First-principles data

With ωB97M-V/SMD//B3LYP-D4, we obtain for the intermediate in the aqueous cleavage of the Si-O bond of Si(NH2)(OH)2-OSiH3 (a cluster model of silicon oxynitride) by HF with H3PO4 (3 further explicit waters, etchant at 1 mol/L, its parts already together, associative path; at this point: adduct) a Wiberg bond order (WBO) of the silicon–oxygen bond to the leaving group of 0.68, a central Si atomic charge (IAO) of 1.89 e, an IAO-derived partial atomic charge on the O being displaced of -1.03 e and a Wiberg index of the Si–F bond just formed of 0.44. With r2SCAN ΔSCF, we obtain for a hydroxyl's O at interstitial H (charge +1) in a-GaZnO (Ga:Zn = 1:1) (remark: a learned potential made the glass; without the cell's charged background, about 0.2 eV higher per unit of positive charge; some sites include a lasting rearrangement of the glass) a ΔE_B(O 1s) relative to the O average in the defect-free film (mean of the 5 sites coordinated to 3 Zn) of 1.62 eV.